Relaxed structures from a DFT study of one impact of a neutral 35 eV Ar atom on a rearranged form of amorphous Al2O3 with F; incident along the normal, aimed at a point 0.1 Å from the highest Al atom, on a line that passes 0.84 Å from F 1.3 Å above the top and 0.10 Å from Al at the top

They can include metastable forms, forms that only their symmetry keeps from distorting, and reference structures, such as a clean host or a free molecule. Many lattices were held, and may come from another functional. Learned potentials proposed many of the starting structures, and made any amorphous part.

A slab after an impact (72 Al, 16 F, 12 H and 106 O atoms), relaxed in r2SCAN with the first 60 atoms held:
206
Lattice="10.2898 10.699 0 -10.437 10.699 0 0 0 25.4" pbc="T T F"
H 0.559 4.656 2
H 0.485 15.355 2
H -0.83 11.412 2.198
H 9.533 11.412 2.198
H -4.731 10.403 2.731
H 5.632 10.403 2.731
O 0.467 5.129 2.829
O -0.616 10.666 2.761
O 9.748 10.666 2.761
O 0.393 15.828 2.829
H -1.147 6.821 3.071
H -1.221 17.52 3.071
O -5.282 10.394 3.52
O 5.081 10.394 3.52
H -4.587 14.024 3.611
H 5.776 14.024 3.611
O -1.696 6.339 3.703
H -9.363 10.731 3.696
H 1 10.731 3.696
O -1.77 17.038 3.703
O -0.469 2.857 3.856
O -3.055 9.059 3.923
O 7.309 9.059 3.923
O -0.542 13.556 3.856
O -3.043 11.811 4.008
O 7.321 11.811 4.008
O -5.227 13.43 4.013
O 5.137 13.43 4.013
O 2.407 3.369 4.13
Al -0.915 4.684 4.081
Al 1.776 5.05 4.104
O 2.843 6.349 4.106
Al -1.723 10.293 4.097
Al 8.641 10.293 4.097
O 2.334 14.068 4.13
Al -0.988 15.383 4.081
Al 1.702 15.749 4.104
O 2.77 17.048 4.106
O -8.729 11.228 4.281
O 1.634 11.228 4.281
Al 1.059 2.227 4.485
Al 0.985 12.926 4.485
O -2.481 4.029 4.639
Al -4.743 11.76 4.626
Al 5.621 11.76 4.626
O -2.555 14.728 4.639
O -0.754 8.793 4.656
O -0.828 19.492 4.656
Al -1.891 2.212 4.85
Al -4.665 9.097 4.78
Al 5.698 9.097 4.78
Al -1.964 12.911 4.85
Al -2.292 7.673 4.858
Al -2.366 18.371 4.858
O -6.587 9.044 5.201
O 3.776 9.044 5.201
O 0.419 4.942 5.326
Al -6.573 13.875 5.336
Al 3.79 13.875 5.336
O 0.345 15.641 5.326
Al -7.203 7.39 5.427
Al 3.111 7.414 5.422
O -1.049 11.439 5.442
O 9.346 11.407 5.424
Al -7.422 10.639 5.48
Al 2.936 10.633 5.501
O -6.408 12.066 5.486
O 3.947 12.067 5.484
O -4.029 7.59 5.627
O 6.401 7.593 5.639
O -4.456 10.415 6.012
O 5.932 10.423 5.99
Al -3.604 14.823 6.095
O -5.331 14.914 6.14
Al -0.102 18.981 6.133
O 0.872 2.3 6.233
Al -3.433 4.133 6.172
Al -0.117 8.349 6.241
O 0.773 13.02 6.242
O 5.088 14.86 6.21
O -1.362 7.119 6.334
O 1.573 7.719 6.302
O -1.346 17.778 6.421
O 1.542 18.346 6.351
O 2.721 4.11 6.525
O -2.924 13.198 6.481
O 7.635 13.248 6.549
O 2.66 14.833 6.498
Al 0.962 3.998 6.743
O -6.276 6.674 6.742
O 4.142 6.709 6.664
Al 0.92 14.7 6.726
Al 0.263 0.621 6.764
Al 0.184 11.341 6.786
O -8.372 10.656 6.983
O 1.978 10.721 6.998
O -3.054 5.537 7.146
O -3.182 16.175 7.129
O -0.452 20.293 7.232
Al -4.464 6.794 7.284
Al 5.868 6.885 7.286
O -0.41 9.682 7.313
Al 3.936 5.041 7.476
Al 3.907 15.643 7.525
Al -1.341 6.035 7.717
Al -4.45 10.002 7.732
Al 5.963 10.181 7.74
Al -1.557 16.574 7.66
Al -2.401 12.224 7.805
O -0.249 4.537 7.914
O -0.327 15.227 7.911
Al 1.784 7.279 8.013
Al 1.965 17.959 8.046
Al 8.147 12.483 8.055
O -0.736 11.984 8.193
O -0.436 1.327 8.251
O -4.159 8.306 8.317
O 6.344 8.411 8.291
O -2.947 10.68 8.323
F -6.146 13.82 8.322
F 4.143 13.85 8.324
O 2.462 5.711 8.482
O 0.09 7.212 8.46
O 7.185 11.15 8.47
O 2.371 16.31 8.548
O 5.175 5.714 8.648
O -5.185 5.663 8.683
Al -7.785 10.419 8.703
Al 2.514 10.408 8.715
O 4.456 10.538 8.671
O -5.857 10.604 8.723
O 0.314 18.179 8.791
O -7.557 8.565 8.932
O 2.598 8.558 8.898
Al -0.376 19.844 8.897
Al -0.938 10.169 8.986
F -2.114 3.154 9.12
F -2.951 13.237 9.186
O -1.749 5.879 9.496
O -8.088 12.122 9.462
O -1.669 16.619 9.465
O -9.468 10.19 9.579
O 0.787 10.347 9.595
O 2.485 12.074 9.652
Al -0.415 15.156 9.733
Al 0.498 1.21 9.79
Al -0.589 4.403 9.75
Al -6.835 13.29 9.801
O -1.605 8.693 9.897
Al 3.702 13.283 9.884
F 0.414 13.585 9.902
Al -3.372 8.395 9.959
Al 7.035 8.417 9.979
F 0.527 3.023 10.086
O -1.593 19.252 10.056
Al 2.318 5.437 10.237
Al -0.422 7.183 10.219
Al 2.368 16.102 10.321
Al -5.255 5.729 10.445
Al 5.015 5.736 10.406
Al 4.904 10.668 10.43
O 3.475 4.17 10.539
O 0.616 5.591 10.487
Al -5.536 10.683 10.518
Al 0.882 11.863 10.455
Al -0.406 17.76 10.469
O 3.478 14.83 10.647
O 0.652 16.217 10.649
O 6.493 6.873 10.686
Al -7.504 8.321 10.717
Al 2.805 8.322 10.656
O -1.358 11.448 10.668
O 5 12.451 10.73
Al -2.122 13.034 10.747
O -3.891 6.915 10.773
O -3.935 9.921 10.835
O 6.534 9.958 10.787
O -5.656 12.456 10.841
O 3.485 6.689 10.872
O -1.666 14.674 10.92
Al -2.773 16.189 10.935
O 3.473 17.386 10.892
O -0.877 1.103 10.98
Al -2.645 5.558 11.071
F 1.071 8.045 11.084
O 3.64 9.721 11.124
O -6.764 9.745 11.244
O -4.294 15.179 11.238
O -1.51 4.151 11.323
O -4.153 4.512 11.268
F 1.082 18.676 11.271
Al 7.913 10.895 11.546
F -1.444 6.795 11.73
Al -2.659 10.775 11.757
F -1.534 17.207 11.835
O -3.288 12.5 11.925
Al 5.879 13.528 11.893
Al -4.746 13.559 11.941
Al -1.327 2.557 12.005
F 0.958 12.154 12.084
O 7.328 12.523 12.106
F 8.421 9.849 12.724
F -2.222 9.977 13.117
F -0.364 2.562 13.338
F 5.054 13.662 13.317
F -5.401 13.756 13.437
